| formula | space group | system | functional | remark | result |
|---|---|---|---|---|---|
| Al<sub>4</sub>NiCoRu<sub>2</sub> | I4/mmm, No. 139 | (100) face, slab thickness = 10.4 Å | DFT (r2SCAN) | - | mean nearest-neighbor separation 2.478 angstrom; distance between the top and bottom atomic planes of the slab 8.396 angstrom; shortest interatomic distance d<sub>min</sub> 2.385 angstrom |
| Fe5NiB6 | Amm2 | neutral Fe vacancy (site 1 of 3), 36-atom cell | DFT (r2SCAN) | - | density of states N(E) averaged over approximately E<sub>F</sub> ± 0.4 eV 0.497 states/eV per atom; spin polarisation in the vicinity of the Fermi level -28.10 %; total magnetization of the cell 19.5 μ_B; largest on-site spin moment 1.853 μ_B |
| Y3Zn | P4/mmm | neutral Zn interstitial, 32-atom cell, Y-rich | DFT-PBEsol | - | ΔE<sub>f</sub> 1.3 eV |
| NiYb<sub>2</sub>BaO<sub>5</sub> | - | (100)-oriented slab, ≈7 Å thick, Ni → Mn substitution at the outermost Ni sites | DFT (r2SCAN) | 4f moments left out | density of states N(E) averaged over approximately E<sub>F</sub> ± 0.2 eV 0.355 states/eV per atom; spin polarisation in the vicinity of the Fermi level 6.12 %; largest on-site spin moment 3.817 μ_B |
| indium monotelluride | R-3m, No. 166 | ultrathin sheet, 2-layer stack | r2SCAN+D3(BJ) | doubtful | effective mass of electrons 0.32 mₑ |
| Zr<sub>3</sub>HfP<sub>4</sub> | P3m1, No. 156 | neutral Zr vacancy defect (VZr) (site 3 of 3), 32 atoms per supercell, pure elements as reference | hybrid DFT (HSE06) | doubtful: it includes the strain energy of another functional's geometry | ΔE<sub>f</sub> 4.3 eV |
| Sc2InGa2N5 | C2/m | (001) surface, 9.9 Å film | hybrid DFT (HSE06) | - | calculated electronic band gap 1.6 eV |
| Hf3SiN | Cmcm | (110) surface, 9.6 Å film | optB88-vdW | - | density of states N(E) averaged over approximately E<sub>F</sub> ± 0.2 eV 0.670 states/eV per atom |
| SnCu<sub>2</sub>LaSb | P4/nmm, No. 129 | - | BEEF-vdW | - | calculated electronic band gap 0.0 eV |
| MgYCu4 | F-43m | Au substituting for Cu, 1 in 16 | r2SCAN+rVV10 | - | ΔE<sub>sub</sub> -0.7 eV |
| Pd<sub>2</sub>FeO<sub>6</sub> | - | neutral Pd antisite on the Fe site (PdFe) in a sheet, calculated in a cell of 36 atoms | DFT (r2SCAN) | - | thickness excluding van der Waals radii 1.974 angstrom; average outward displacement of the defect's nearest neighbors 0.056 angstrom |
| GaRbFr<sub>2</sub>F<sub>6</sub> | Fm-3m, No. 225 | neutral Rb antisite on the Fr site (RbFr), calculated in a cell of 30 atoms | hybrid DFT (HSE06) | - | calculated largest E<sub>g</sub> near the Fermi energy 7.958 eV; calculated E<sub>gap</sub> (HOMO-LUMO) 7.958 eV |
| Ba2InSbSe5 | P21 | Br substituting for Se (next to 1 In and 2 Sb), 1 in 20 | BEEF-vdW | doubtful: it includes the strain energy of another functional's geometry | ΔE<sub>sub</sub> -0.3 eV |
| AlCoFe<sub>7</sub>Nb<sub>3</sub> | P3m1, No. 156 | neutral Al antisite on the Fe site (AlFe) (next to 6 Fe), calculated in a cell of 36 atoms | PBEsol+DMFT | not the ground state | largest long-lived d-shell local moment in the paramagnetic state 1.043 μ_B; largest instantaneous d-shell magnetic moment 2.054 μ_B |
| titanium nitride | - | Al-on-Ti substitution (AlTi), 1 in every 16 substituted | vdW-DF3-opt2 | - | density of states N(E) averaged over approximately E<sub>F</sub> ± 0.4 eV 0.391 states/eV per atom |
| CoZr<sub>2</sub>Si | Pmc2<sub>1</sub>, No. 26 | (010) face, slab thickness = 5.3 Å | hybrid DFT (HSE06) | - | calculated electronic band gap 0.0 eV |